Simulation summary

r2SCAN run on orthorhombic BaMg2Ga6 in No. 71 finished: second-order elastic constant C44 = 30.9 GPa, second-order elastic constant C55 = 27.6 GPa, second-order elastic constant C66 = 34.3 GPa
r2SCAN run on triclinic Bi2Cu5B4O14 in No. 2 finished: second-order elastic constant C24 = 7.7 GPa, second-order elastic constant C25 = -7.9 GPa, second-order elastic constant C26 = -34.8 GPa, second-order elastic constant C34 = 0.6 GPa, second-order elastic constant C35 = -8.5 GPa, second-order elastic constant C36 = -0.3 GPa
r2SCAN+rVV10 run on C8H8O4W in Aea2 finished: second-order elastic constant C11 = 18.0 GPa, second-order elastic constant C12 = 6.3 GPa, second-order elastic constant C13 = 3.0 GPa, second-order elastic constant C22 = 19.6 GPa, second-order elastic constant C23 = 4.4 GPa, second-order elastic constant C33 = 25.5 GPa
r2SCAN+rVV10 run on GaAl2SnSe6 in C2/c finished: second-order elastic constant C11 = 21.9 GPa, second-order elastic constant C12 = 6.8 GPa, second-order elastic constant C13 = 13.0 GPa, second-order elastic constant C22 = 42.9 GPa, second-order elastic constant C23 = 19.9 GPa, second-order elastic constant C33 = 45.5 GPa
r2SCAN run on MgZr6N in P-1 finished: second-order elastic constant C44 = 43.7 GPa, second-order elastic constant C55 = 28.9 GPa, second-order elastic constant C66 = 37.2 GPa, second-order elastic constant C14 = 4.0 GPa, second-order elastic constant C15 = -4.3 GPa, second-order elastic constant C16 = 4.8 GPa
r2SCAN run on monoclinic Sr2PdZn2 in No. 12 finished: second-order elastic constant C44 = 17.6 GPa, second-order elastic constant C55 = 15.9 GPa, second-order elastic constant C66 = 15.5 GPa, second-order elastic constant C15 = -2.2 GPa, second-order elastic constant C25 = 6.0 GPa, second-order elastic constant C35 = -4.2 GPa
r2SCAN run on trigonal Ti3NbMn8 in No. 156 finished: second-order elastic constant C11 = 223 GPa, second-order elastic constant C12 = 15.6 GPa, second-order elastic constant C13 = 21.0 GPa, second-order elastic constant C33 = 233 GPa, second-order elastic constant C44 = 90.5 GPa, second-order elastic constant C14 = -0.7 GPa
r2SCAN run on Pu(SeO3)2 in P21/c finished: second-order elastic constant C46 = 8.5 GPa
r2SCAN run on Ca4LaAg5 in P4/mmm finished: second-order elastic constant C11 = 56.7 GPa, second-order elastic constant C12 = 33.6 GPa, second-order elastic constant C13 = 33.2 GPa, second-order elastic constant C33 = 63.2 GPa, second-order elastic constant C44 = 19.9 GPa, second-order elastic constant C66 = 21.2 GPa
r2SCAN run on Cu6PS5Br in R3c finished: second-order elastic constant C11 = 123 GPa, second-order elastic constant C12 = 56.4 GPa, second-order elastic constant C13 = 51.3 GPa, second-order elastic constant C33 = 115 GPa, second-order elastic constant C44 = 29.0 GPa, second-order elastic constant C14 = -4.6 GPa
r2SCAN run on orthorhombic Zr2Cu2Al in No. 65 finished: second-order elastic constant C44 = 48.5 GPa, second-order elastic constant C55 = 52.0 GPa, second-order elastic constant C66 = 82.6 GPa
r2SCAN+U run on monoclinic SrV(PO4)2 in No. 12 finished: second-order elastic constant C44 = 61.5 GPa, second-order elastic constant C55 = 47.4 GPa, second-order elastic constant C66 = 58.7 GPa, second-order elastic constant C15 = -19.5 GPa, second-order elastic constant C25 = -20.2 GPa, second-order elastic constant C35 = -8.8 GPa